Computed values

Q: What does r2SCAN-D4//ωB97X-D3(BJ) give for gaseous HfCl(NH3) (name: amminechlorohafnium) (remark: not checked against measurements; a ground state's spin is unsure; more diffuse functions might bind the anion more)?
A: The adiabatic electron affinity is 0.31 eV and the anion vertical detachment energy is 0.30 eV.

Task: estimate the DLPNO-CCSD(T)/CBS//B3LYP-D4 plus ωB97M-V/SMD solvation result for Si–O bond cleavage in Si(NH₂)(OH)₂-OSiH₃ (silicon oxynitride cluster model) via acid hydrolysis with H₃O⁺ in water (3 further explicit waters, etchant at 1 mol/L, associative path) (remark: this method missed its lab check).
Answer: Gibbs energy of the reactant complex relative to the separated reactants (25 °C) -6.4 kJ/mol, Gibbs energy of the first transition state relative to the separated reactants (Si-O forms, 25 °C) 1.6 kJ/mol, Gibbs energy of the first intermediate relative to the separated reactants (adduct, 25 °C) -8.8 kJ/mol, Gibbs energy of the second intermediate relative to the separated reactants (adduct, 25 °C) 9.7 kJ/mol, Gibbs energy of the third transition state relative to the separated reactants (H transfer, 25 °C) 22.2 kJ/mol and Gibbs energy of the third intermediate relative to the separated reactants (adduct, 25 °C) 10.2 kJ/mol

Task: estimate the transition-state theory on optB88-vdW//r2SCAN+rVV10 result for the reaction O-H* + Hf(NEtMe)4 → O-Hf(NEtMe)3* + HNEtMe (Hf(NEtMe)4 = tetrakis(ethylmethylamido)hafnium) at a full inhibitor layer of acetylacetone (enol) (bound by Hacac + OH* → C5H7O2* + H2O; 3.3 per nm²), less one molecule per cell, on a-HfO₂ with a surface OH coverage of 6.7 per nm² (1.19 nm² cell, gas at 10 Pa) (remark: not checked against measurements; one patch of a glass that a learned potential made; with estimated vibrations).
Answer: log10 of the reverse rate constant in s⁻¹ (250 °C) 13.0 and log10 of the reaction probability per collision (250 °C) -18.0

Q: What does optB88-vdW//rev-vdW-DF2 give for the reaction SiBr2I2* → SiBr2I* + I* on Si-terminated Mo3Si(110) (remark: the same calculation in rev-vdW-DF2 missed its lab check; the barrier may be too low, as DFT didn't follow the whole path; the saddle is mainly another motion than the bond's breaking)?
A: The activation barrier from the adsorbed reactant is 0.32 eV and the energy of the transition state relative to the gas-phase reactant is -2.03 eV.

Q: What does DFT-r2SCAN give for an O atom (bonded to 4 Zn at 1.87 to 2.14 Å) in amorphous In-Ga-Zn oxide (In:Ga:Zn = 1:1:4) (defect-free, quenched sample 1) (remark: such values missed their lab check; a learned potential made the glass; the sign means little, as η is near 1)?
A: The quadrupole coupling C_Q of ¹⁷O is -3.26 MHz and the field-gradient asymmetry η is 0.99.

Q: What does scalar-relativistic ωB97M-V give for an isolated neutral Si–As atom pair (lowest electronic state found, relative to the separate atoms) (remark: not checked against measurements)?
A: The interaction energy (1.8 Å apart) is -1.849 eV and the interaction energy (2 Å apart) is -3.077 eV.

Task: estimate the RPBE result for substitutional Ru solute on the Co site at the core of a basal-slip ⟨a⟩ edge dislocation in cobalt [P6₃/mmc] (Burgers vector 1/3⟨11-20⟩, line along ⟨1-100⟩, glide plane (0001), one defect per 8.7 Å of line).
Answer: distance from Ru to its nearest atom (in the bulk) 2.54 Å, Löwdin charge of Ru (in the bulk) -0.21 e and Hirshfeld moment of Ru (in the bulk) 0.49 μB

Task: estimate the one-shot HSE06 on r2SCAN+rVV10 orbitals and geometries result for a free-standing ZrO₂ slab (parent phase: polar orthorhombic Pca21, orientation: (011), cation layers: 8) (polar axis c, with 1 × (O²⁻ added on the positive face and O²⁻ taken off on the negative face) per 38 Å² cell) (remark: not checked against measurements; it may have no barrier to the lower form; only metastable; the k-mesh can miss a band edge).
Answer: ionisation energy (polarization's positive face) 7.68 eV, ionisation energy (polarization's negative face) 6.25 eV, electron affinity (polarization's positive face) 2.87 eV, electron affinity (polarization's negative face) 1.43 eV and calculated band gap (counting any surface states) 4.82 eV

Task: estimate the r2SCAN on HSE06 geometries result for a Zr vacancy defect in ordered Hf₀.₅Zr₀.₅O₂ [Pc] (polar orthorhombic phase, Hf and Zr in alternate (001) planes, charge -1, spin 1/2, about C1 symmetry, nucleus: O with 1 O at 1.32 Å, 1 Zr at 2.29 Å and 1 Hf at 2.38 Å, 1.32 Å from the atom with the most spin) (remark: the state is in doubt; in a test radical the isotropic part was over 25% off the all-electron value).
Answer: isotropic ¹⁷O hyperfine coupling a -54.5 MHz and axial ¹⁷O hyperfine coupling b (A∥ = a + 2b) -60.3 MHz

Task: estimate the transition-state theory on r2SCAN+rVV10 result for trimethylaluminium adsorbed on a full inhibitor layer of (dimethylamino)trimethylsilane (bound by SiMe3(NMe2) → SiC5H14N* + ½ H2; 2.0 per nm²) on bare W(110) (1.48 nm² cell) (remark: not checked against measurements; with estimated vibrations).
Answer: Arrhenius activation energy of molecular desorption (250 °C) 0.41 eV, log10 of the prefactor of molecular desorption in s⁻¹ (250 °C) 15.9, log10 of the rate constant of molecular desorption in s⁻¹ (150 °C) 10.9, log10 of the rate constant of molecular desorption in s⁻¹ (250 °C) 11.9 and log10 of the rate constant of molecular desorption in s⁻¹ (350 °C) 12.5

Task: estimate the RPBE ΔSCF on r2SCAN+rVV10 geometries result for a surface Ru atom (bonded to H, 6 Al and 4 Ru; level with the adsorbate-free surface's top heavy atom; one of 2 alike) beside reacted GeH4 (split into GeH2 (on Ru) and 2 × H (on Ru)) on clean (110) surface of RuAl (coverage 1.00 per nm²) (remark: its lab check passed, but had no case like this; other products may be lower).
Answer: core-level Ru 3d5/2 binding-energy shift (relative to the substrate's own line) -0.03 eV

Q: What does DFT (LDA) give for polar orthorhombic (Pca21) Hf0.5Zr0.5O2 with La on 12.5% of the cation sites, Ge on 6.25% of the cation sites and compensating vacancies on 3.12% of the O sites (stress-free, one quasi-random Hf13Zr13La4Ge2O62 cell) (remark: not checked against measurements)?
A: The lattice constant a is 5.212 Å, the lattice constant b is 5.088 Å and the lattice constant c is 5.101 Å.